Compound  Symmetry  Case  Method  Energy relative to the Pm order with 62% unlike pairs [meV/atom]
Al3SiCP2N  Pm  ordered Pm structure with 46% unlike-atom pairs  RPA@r2SCAN  98.12